crystal  space group  theory  remark  CBM effective mass [m₀]
CsGeF3  P21/m  DFT-r2SCAN  doubtful: two programs disagree under PBEsol  2.82
tetragonal Ag2HgSnSe4  I-42m  DFT-HSE06  -  0.05
tetragonal MgY2SnN4  I-42m  HSE12s  -  0.28
K3LaY2Te6  C2/m  DFT-PBEsol  doubtful  0.47
tetragonal Na2CdCl2Br2  I4/mmm  DFT-HSE06  -  0.40
hexagonal lithium zinc phosphide  P6_3mc  DFT-r2SCAN  -  0.23
tetragonal In2BP3  I-4m2  DFT-r2SCAN  doubtful  0.26
orthorhombic Sr2ZnCdC4N8  Amm2  DFT-PBEsol  -  0.96
tetragonal MgCdZn2S4  I-4  DFT-PBEsol  -  0.18
rhombohedral YSbO3  R3m  DFT-HSE06  -  0.65
orthorhombic LiZrNO  Pmmn  TASK  doubtful  0.77
Ca2Cl3F  Pmn21  DFT-r2SCAN  -  0.94
triclinic NiSe6IBr  P1  vdW-DF  -  1.27
monoclinic SrCaSn2Te2S2  P2/m  DFT-HSE06  -  0.27
monoclinic La4C4S3O  Cm  DFT-r2SCAN  -  2.31
rhombohedral InAl5P6  R3  SCAN  -  0.33
monoclinic CaAuO2  C2/m  DFT-PBEsol  -  0.35
orthorhombic ZnCdCl4  P222_1  optB88-vdW  -  0.44
trigonal AcScTeO6  P312  DFT-r2SCAN  -  0.54
monoclinic AgGaSeTe  Cc  PBEsol+D3  doubtful: this method may have relaxed the cell to another structure than the given one  0.05
cubic CsRb2P  Fm-3m  DFT (LDA)  -  0.12
cubic Au3NbTe4  P-43m  DFT-r2SCAN  doubtful  1.14
triclinic Ga2Al2Te5Se  P1  DFT-r2SCAN  doubtful  0.49
monoclinic Cs5Rb3Te4  Pm  DFT-PBEsol  -  0.26